Computed values

PET-MAD-S 1.6 (machine-learned potential) run on ZrTa5B6 (space group C2/m), -1% biaxial strain in the (001) plane finished: V/N = 12.4 A^3/atom
PET-OMat-S (machine-learned potential) run on MoPt4Ni4 (space group I4/mmm) finished: V/N = 13.6 A^3/atom